Calculated properties

Formula & System & Method & Remark & Quadrupole coupling C_Q of ¹⁷O [MHz] & Field-gradient asymmetry η \\
\hline
amorphous In-Ga-Zn oxide (In:Ga:Zn = 1:4:1) & O atom (bonded to 3 Ga; 3.14 Å from the defect) at an O vacancy (charge 0; the missing O was bonded to 3 In and 1 Ga; nearest metals Ga at 1.6 Å, In at 1.8 Å, In at 2.6 Å, In at 2.7 Å and Ga at 3.2 Å) & r²SCAN & such values missed their lab check; a learned potential made the glass & 3.29 & 0.29 \\